Calculated properties

- In2Ga3P3S3 (Pm): DFT-r2SCAN a-axis length 3.900 Å, unit cell dimension b 11.93 Å, c-axis lattice parameter 5.483 Å
- Ga5Al3As8 (P-4m2), Bi substituting for As (next to 1 Al and 3 Ga), 1 in 32: DFT-r2SCAN a-axis length 8.052 Å, c-axis lattice parameter 5.689 Å, average distance from the impurity site to the 4 nearest atoms 2.648 Å, per-atom volume change ΔV/V_0 1.079 %
- IrCo8 (I4/mmm): DFT-PBEsol a-axis length 7.470 Å, c-axis lattice parameter 3.516 Å, mass per unit volume 11.23 g/cc, average nearest-neighbor distance ⟨d_NN⟩ 2.433 Å, smallest interatomic separation 2.420 Å
- Ti3CN2 (Cmcm): DFT-r2SCAN a-axis length 4.252 Å, unit cell dimension b 12.82 Å, c-axis lattice parameter 4.261 Å, mass per unit volume 5.250 g/cc, average nearest-neighbor distance ⟨d_NN⟩ 2.116 Å, smallest interatomic separation 2.097 Å
- Zr2PtGa2 (P4/mbm): DFT-PBEsol a-axis length 6.487 Å, c-axis lattice parameter 4.146 Å
- Co4CuAl5 (P4/mmm): DFT-r2SCAN a-axis length 2.824 Å, c-axis lattice parameter 14.51 Å, mass per unit volume 6.232 g/cc, average nearest-neighbor distance ⟨d_NN⟩ 2.456 Å, smallest interatomic separation 2.443 Å
- Hf3VS8 (P2/m), Ta substituting for Hf (site 1 of 3), 1 in 6: r2SCAN+D3(BJ) a-axis length 6.099 Å, unit cell dimension b 3.529 Å, c-axis lattice parameter 11.59 Å, average distance from the impurity site to the 6 nearest atoms 2.463 Å, per-atom volume change ΔV/V_0 -1.935 %
- InAl5As5Sb (Cm): DFT-r2SCAN a-axis length 15.30 Å, unit cell dimension b 4.112 Å, c-axis lattice parameter 9.825 Å